Calculated properties

Ta diffusion along the (101̄2)[12̄10] symmetric tilt grain boundary in hcp Ru / RPBE (remark: the same calculation in r2SCAN missed its lab check) / energy of the segregated solute minus that at its most stable site in bulk Ru: -0.48 eV